Computed values

Within PET-OMat-S (machine-learned potential), HAuO2 [Pnma] (P = 10 GPa) is found to have an enthalpy relative to the Pmn21 structure of -101.2 meV/atom.